Computed values

Task: estimate the r2SCAN result for CoNiGa₂ (P4/mmm, No. 123).
Answer: mean Bader basin volume (Co) 11.9 Å³, mean Bader basin volume (Ni) 12.1 Å³ and mean Bader basin volume (Ga) 11.7 Å³

Q: What does r2SCAN give for pyrochlore gadolinium pyrogermanate?
A: The mean Bader basin volume (Gd) is 13.7 Å³, the mean Bader basin volume (Ge) is 6.3 Å³ and the mean Bader basin volume (O) is 12.2 Å³.